DFT results

Calculations on a surface Si atom (bonded to 3 Co and 3 Si, and to O of the adsorbate; 0.1 Å below the adsorbate-free surface's top heavy atom) beside reacted EtCOOH (split into C3H5O (on Co and Si) and OH (on Si)) on adsorbate-free (111) surface of CoSi$_{2}$ with Si/Co/Si as its top three atomic layers (at a coverage of 0.91/nm²) with r2SCAN+rVV10 (remark: other products may be lower) yield a min. Si-Co bond distance of 2.23 Å, a longest Si-Co bond distance of 2.33 Å, a shortest Si–Si bond length of 2.55 Å, a longest Si–Si bond of 2.58 Å and an interatomic distance of the Si-O bond (substrate to adsorbate) of 1.75 Å.